Calculated properties

β-Si3N4(0001) with 6.0 NH2 and 6.0 NH per nm², etch step (*N)2(*NH)Si(OH) + H2O(g) + NH3(g) → (*N)(*NH)Si(OH)2 + *NH + NH3(g) (H2O breaking the Si-N back bond (to *N), with NH3 as the proton's relay), 1.50 nm² cell by RPBE//r2SCAN+rVV10 (remark: r2SCAN+rVV10 missed its lab check on barriers) → E_a (from the adsorbed state) 2.69 eV, ΔE_TS vs. isolated reactants 2.32 eV, energy barrier for the back reaction from the adsorbed product complex 0.60 eV, overall activation energy (maximum energy rise from any state to any later state, desorption included) 2.69 eV